Computed values

Formula; Space group; Theory; Remark; E_mix (ref. PbMgAsO₄F and PbMgAsO₄Cl, both C2/c) [meV per atom]
monoclinic Pb₂Mg₂As₂O₈ClF; C2; SevenNet-l3i5 (machine-learned potential); doubtful: the cell and its end members may not have kept one structure; 8.075